compound, symmetry, method, result, observed
NbMo2N, "P4/nmm, no. 129", r2SCAN meta-GGA, density 9.39 g/cm³; energy above competing phases 7 meV/atom; cohesive energy 6.29 eV/atom; states at Fermi level 0.30 per eV per atom, -
La7Ge2As5, "Cmmm, no. 65", r2SCAN+rVV10, density 6.12 g/cm³; energy above competing phases 13 meV/atom; cohesive energy 5.36 eV/atom; states at Fermi level 0.33 per eV per atom, -
PdGa5, "I4/mcm, no. 140", DFT (PBEsol), density 7.46 g/cm³; states at Fermi level 0.24 per eV per atom, -
RbCaF3, "Pm-3m, no. 221", r2SCAN meta-GGA, density 3.44 g/cm³; energy above competing phases -8 meV/atom; cohesive energy 4.81 eV/atom, "density = 3.429 g/cm³ (cubic perovskite, 298 K, X-ray density)"
CsGaH3, "C2/m, no. 12", r2SCAN+rVV10, density 3.14 g/cm³; cohesive energy 2.45 eV/atom, -
MgBe2Cl6, "C2/m, no. 12", r2SCAN+rVV10, density 2.25 g/cm³; energy above competing phases 41 meV/atom; cohesive energy 3.78 eV/atom, -
Lu2Si2O7, "Fd-3m, no. 227", r2SCAN meta-GGA, density 8.00 g/cm³; energy above competing phases 120 meV/atom; cohesive energy 6.81 eV/atom, "Lu2Si2O7 (thortveitite type, monoclinic, C2/m): density = 6.23 g/cm³"
AlBr3, "C2/m, no. 12", r2SCAN meta-GGA, density 3.88 g/cm³; energy above competing phases -334 meV/atom; cohesive energy 3.15 eV/atom, "AlBr3 (P21/c): cohesive energy = 2.95 eV per atom (heats of formation); AlBr3 (monoclinic, P21/c): density = 3.2 g/cm³ (298 K)"
Tl5Se3, "I4/m, no. 87", r2SCAN meta-GGA, density 8.83 g/cm³; energy above competing phases 18 meV/atom; cohesive energy 2.67 eV/atom; states at Fermi level 0.07 per eV per atom, "Tl5Se3 (Cr5B3 type, P4/n): density = 9.26 g/cm³ (diffraction)"
Ge3Ir2Se3, R-3, r2SCAN+rVV10, density 8.79 g/cm³; energy above competing phases 70 meV/atom; cohesive energy 4.88 eV/atom, "IrGe1.5Se1.5 (alloy, skutterudite-type, ordered anions, R-3): density = 8.89 g/cm³ (298 K, X-ray density)"
Ca4Ga3Si5, Pmm2, r2SCAN meta-GGA, density 3.34 g/cm³; energy above competing phases 24 meV/atom; cohesive energy 3.83 eV/atom; states at Fermi level 0.33 per eV per atom, -
LiVO3, "R3c, no. 161", DFT (PBE), density 3.58 g/cm³; energy above competing phases 89 meV/atom; cohesive energy 5.58 eV/atom, "LiVO3 (monoclinic, C2/c): density = 3.0005 g/cm³"
In2Te2BrCl, Pm, r2SCAN+rVV10, density 4.88 g/cm³; energy above competing phases 29 meV/atom; cohesive energy 2.94 eV/atom, -
LiSrSb, "P-6m2, no. 187", r2SCAN+rVV10, density 4.21 g/cm³; cohesive energy 3.15 eV/atom, -
NaSrMoN3, Pna21, r2SCAN meta-GGA, density 4.08 g/cm³; cohesive energy 4.63 eV/atom, -
Ac3GaN, Pm-3m, r2SCAN+rVV10, density 8.69 g/cm³; cohesive energy 4.65 eV/atom; states at Fermi level 0.404 per eV per atom, -